r2SCAN ΔSCF predicts that the (As$_{Si}$ + Sc$_{Si}$) complex in 4H-SiC (4H polytype, charge 0, on the Si site with 4 C at 1.89 to 1.90 Å and the Si site with 4 C at 1.88 to 1.89 Å, atom: As with 4 C at 1.88 to 1.94 Å, part of the defect) (remark: such values missed their lab check) has an As 3d core-level binding energy shift relative to substitutional As on the Si site in charge state +1 of -0.46 eV, an initial-state contribution to the As 3d core-level shift relative to substitutional As on the Si site in charge state +1 of -0.44 eV and a final-state screening term in ΔE$_{B}$(As 3d) relative to As_Si(q = +1) of -0.02 eV.
optB88-vdW on rev-vdW-DF2 geometries predicts that an ordered monolayer of the phosphonic acid C8H19O3P (R-PO(OH)2 → RPO3H* + ½ H2, R = octyl) on clean Re(0001) single-crystal surface (5.08 × 10¹⁴ molecules/cm², 1 per cell) (remark: not checked against measurements) has a monolayer formation energy per molecule from the uncoated substrate and the vapor (negative values favorable) of -3.23 eV.
harmonic transition-state theory on optB88-vdW//rev-vdW-DF2 gives the reaction Al(CH3CH(CH2)CH3)2(acac)* → Al(CH3CH(CH2)CH3)2* + acac* on Al/Cu-terminated η2-CuAl(001) (axes b < c < a) (acac: acetylacetonate) (remark: the same calculation in rev-vdW-DF2 missed its lab check on barriers; only an estimate, as no saddle converged) a log10 k$_{fwd}$ (s⁻¹) at 200 °C of -3.2, a log10 k$_{fwd}$ (s⁻¹) at 300 °C of -0.2, a log10 k$_{fwd}$ (s⁻¹) at 400 °C of 1.9, a log₁₀(k_−1/s⁻¹), reverse step, per site with θ = 1 for each reacting adsorbate, T = 300 °C of 5.8 and a log10 of the probability of reaction per surface impingement from the gas at 300 °C of 0.0.
harmonic transition-state theory on optB88-vdW//rev-vdW-DF2 gives Ta(CH$_{3}$)$_{3}$Cl$_{2}$* dissociation into Ta(CH$_{3}$)$_{3}$Cl* and Cl* on Al-terminated Al$_{3}$Ta(110) with 17.2 preadsorbed H atoms per nm² (surface cell area 1.4 nm²) (remark: the same calculation in rev-vdW-DF2 missed its lab check on clean surfaces' barriers; the barrier may be too high, as the path starts above the reactants' lowest state; the surface itself rearranges; the layer rearranges into a higher form than its reference, and a lower one may exist; the search may have missed a lower arrangement of the layer; may include a further rebuilding of the surface; any barrier to entering the layer is left out; may be too fast, as any rise to the separated fragments isn't counted) a log10(reaction probability per collision from the gas) at 300 °C, site blocking by the layer ignored of -6.3.
RPBE//r2SCAN+rVV10 predicts that the reaction SiH2Cl2 → SiH2Cl* + Cl* (dissociative adsorption) on bare Si(100), with buckled dimers (p(2×2)) (1.18 nm² cell) (remark: not checked against measurements) has a pre-reaction adsorption energy (negative = energetically favorable) of 0.10 eV, a reaction energy relative to the separated reactants of -1.55 eV and an E$_{product}$ − E$_{separated}$ reactants at the lowest-energy site found of -1.55 eV.
DFT-r2SCAN predicts that the (Ga$_{Hf}$ + La$_{Hf}$) complex in ordered Hf$_{0.5}$Zr$_{0.5}$O$_{2}$ (space group Pc, monoclinic) (-2 charge state, polar o-phase, Hf and Zr ordered on alternate (001) planes) has a net Bader charge of one oxygen atom located 1.2 Å from the centre of the defect of -1.31 e, a net Bader charge of one oxygen atom located 1.8 Å from the centre of the defect of -1.35 e, a net Bader charge of one oxygen atom located 2.3 Å from the centre of the defect of -1.33 e, an average net Bader charge of 2 oxygen atoms at a distance of 2.8 Å from the defect centre of -1.33 e, a net Bader charge of one oxygen atom located 2.9 Å from the centre of the defect of -1.34 e and a net Bader charge of one oxygen atom located 3.0 Å from the centre of the defect of -1.34 e.
binary-encounter-Bethe (BEB) theory on G0W0 levels//ωB97X-D3(BJ) predicts that gaseous Si(OMe)3(Me-amd) (name: (N,N'-dimethylacetamidinato)trimethoxysilane) (remark: not checked against measurements) has a 70 eV total electron ionisation (EI) cross-section of 33.0 Å², a 100 eV total electron ionisation (EI) cross-section of 32.6 Å², a 200 eV total electron ionisation (EI) cross-section of 26.3 Å², a 500 eV total electron ionisation (EI) cross-section of 15.6 Å² and a 1000 eV total electron ionisation (EI) cross-section of 9.52 Å².
ωB97X-D3(BJ) gives the transition state of the gas-phase ligand exchange Ru(C2H5)Cp(CO)2 + GeH4 → RuHCp(CO)2 + GeH3CH2CH3 (singlet path) a magnitude of the imaginary wavenumber of 191 cm^-1, a Ru–Ge bond length (additional bond between the reactants) of 2.56 Å, a MBO(Ru–Ge) for the additional bond between reactants 1 and 2 of 0.49 and a q$_{Hirshfeld}$ (first reactant fragment) of 0.01 e.
harmonic transition-state theory on optB88-vdW//rev-vdW-DF2 gives the ALD surface step Mo(CH$_{2}$CHCH$_{2}$)$_{4}$* + O* → Mo(CH$_{2}$CHCH$_{2}$)$_{3}$(CH$_{2}$CHCH)* + OH* on Mo(110) with 9.1 nm⁻² of preadsorbed O (surface cell area 1.75 nm²) (remark: the same calculation in rev-vdW-DF2 missed its lab check on clean surfaces' barriers; may be too fast, as any rise to the separated fragments isn't counted) a log10 of the forward reaction rate per site in s⁻¹ at unit coverages and 200 °C of -1.7, a log10 of the forward reaction rate per site in s⁻¹ at unit coverages and 300 °C of 0.9 and a log10 of the forward reaction rate per site in s⁻¹ at unit coverages and 400 °C of 2.8.
r2SCAN+rVV10//rev-vdW-DF2 gives an adlayer of Me-amd on Al/Cu-terminated θ-CuAl2(101) (1.41 nm² cell, Me-amd: N,N'-dimethylacetamidinate) (remark: not checked against measurements) a mean energy of formation per adspecies at a surface density of 0.7 nm⁻², relative to CH$_{4}$(g), NH$_{3}$(g) and H$_{2}$(g) of 3.36 eV, a mean energy of formation per adspecies at a surface density of 1.4 nm⁻², relative to CH$_{4}$(g), NH$_{3}$(g) and H$_{2}$(g) of 3.35 eV and a mean energy of formation per adspecies at a surface density of 4.3 nm⁻², relative to CH$_{4}$(g), NH$_{3}$(g) and H$_{2}$(g) of 4.07 eV.
r2SCAN+rVV10//rev-vdW-DF2 predicts that the reaction Co(iPr-amd)2(g) → Co(s) + HiPr-amd(g) + CH3CH(CH3)NCCH2(g) + CH3CN(g) + 1/2 C2H4(g) + H2(g) (HiPr-amd: N,N'-diisopropylacetamidine, iPr-amd: N,N'-diisopropylacetamidinate) (remark: this method missed its lab check, putting depositions too far uphill) has an E$_{elec}$(products) − E$_{elec}$(reactants) of 3.07 eV, a ΔG$_{rxn}$ (200 °C, each gas at 1 bar) of -0.20 eV, a ΔG$_{rxn}$ (300 °C, each gas at 1 bar) of -0.79 eV and a ΔG$_{rxn}$ (400 °C, each gas at 1 bar) of -1.37 eV.
ωB97M-V/SMD//B3LYP-D4 gives the aqueous cleavage of the Si-Si bond of SiH(OSiH3)(SiH3)-SiH3 (a cluster model of silicon's native oxide) by F⁻ with NH4⁺ (explicit solvation by 3 extra waters, 1 molar etchant in preassociated form, associative channel) (remark: this method missed its lab check; no saddle was found, so a constrained structure stands in for it) a free energy of the Si–F bond-forming transition state TS1 relative to the isolated reactants at 25 °C of 41.1 kJ mol⁻¹ and a ΔG$_{TS2}$ (Si-Si breaking, T = 25 °C, relative to the free reactants) of 69.9 kJ mol⁻¹.
RPBE on r2SCAN geometries gives the Mo$_{Zr}$ defect in ZrC (space group Fm$\bar{3}$m, cubic) (element-rich limits at μ$_{i}$ = μ$_{i}$(pure element) or where a vacancy formation energy reaches zero, other compounds neglected) (remark: not checked against measurements) a solution energy of Mo under Zr-rich conditions, relative to bulk Mo of 0.96 eV and a solution energy of Mo under C-rich conditions, relative to bulk Mo of 0.08 eV.
optB88-vdW//rev-vdW-DF2 predicts that the reaction CH3CH2I* → C2H5* + I* on Ir(111) precovered with 1.9 (Cp) per nm² (1.61 nm² cell) (remark: the same calculation in rev-vdW-DF2 missed its lab check on clean surfaces' barriers; the layer has a lower arrangement that the search missed; any barrier to entering the layer is left out; further bonds break past the saddle) has a transition-state energy relative to the gas-phase reactant of -0.62 eV.
PBEsol (partly with r2SCAN force constants) + T-matrix and Boltzmann transport gives the P$_{O}$ defect in ZnInGaO$_{4}$ (space group R3m, rhombohedral) (ordered model, off-center P at the O site with 3 Ga and 1 Zn neighbors, q = +1, defect density 1e20 cm⁻³, without phonon-carrier scattering) (remark: the same calculation in r2SCAN missed its lab check on dopants that give free carriers; the defect's scattering is probably a little low; the real, disordered material conducts heat much less well) an average phonon-defect scattering rate at 0.5 THz due to force-constant changes only of 0.065 ns⁻¹ and an average phonon-defect scattering rate at 1 THz due to force-constant changes only of 1.2 ns⁻¹.
DFT-PBEsol predicts that antisite disorder in Zr4Al3 (space group P6/mmm) (long-range order parameter 0.01, where 1 is ordered and 0 random) (remark: the lattice partly rebuilt itself on relaxing; a cell changed shape, which a film might not allow) has a typical Al–Al nearest-neighbor distance of 2.65 Å, a typical interatomic distance from aluminum to the closest zirconium atom of 2.81 Å and a typical Zr–Zr nearest-neighbor distance of 2.93 Å.